Simulation summary

InGeCrF6 (space group P3) by LDA → electron effective mass 1.51 electron masses
NbAs (space group I4₁md), (110) in-plane biaxial strain of -2% by LDA → lowest optical phonon at the zone centre (negative if imaginary) 154.6 cm⁻¹
Y₂Sc₆O (space group Fm3̄m) by r²SCAN → density of states within about 0.2 eV of the Fermi level 1.601 states/eV per atom
Ti₂BTe (space group R3̄m), using the Hf₂BTe cell parameters by PBEsol (remark: without LO-TO splitting) → highest zone-center phonon 456 cm⁻¹